Task: estimate the r²SCAN-L result for an yttrium substitutional on vanadium (Y_V) (12-fold site) in vanadium selenide V5Se4 (#87) (substituted fraction x = 1/15) (remark: doubtful: it includes the strain energy of another functional's geometry).
Answer: substitution energy E_sub 1.5 eV

Task: estimate the optPBE-vdW result for a nickel substitutional on copper (NiCu) in LaYPdCu intermetallic (#216) (substituted fraction x = 1/8) (remark: doubtful: it includes the strain energy of another functional's geometry).
Answer: substitution energy E_sub -0.3 eV

Task: estimate the GGA-PBEsol result for an iridium substitutional on tungsten (IrW) in chi-WCo3 (substituted fraction x = 1/6).
Answer: substitution energy E_sub 1.1 eV

Q: What does r²SCAN+SOC give for a magnesium substitutional on silver (MgAg) (site 1 of 2) in Pt3Ag4 intermetallic (#146) (substituted fraction x = 1/16) (remark: doubtful: it includes the strain energy of another functional's geometry)?
A: The substitution energy E_sub is -1.5 eV.